PBEsol ΔSCF on r2SCAN+rVV10 geometries run on pristine Mo(110), Br atom (in Br4Ti; bonded to Ti, and to Mo of the surface; one of 2 alike) of reacted TiBr4 (split into Br2Ti (on Mo) and 2 × Br (on Mo)), θ = 0.89 nm⁻² (remark: not checked against measurements; other products may be lower) finished: core-level Br 3d5/2 binding-energy shift (relative to Br bonded to Ti in gaseous TiBr4, after adding the adsorbate-free surface's work function) = -1.94 eV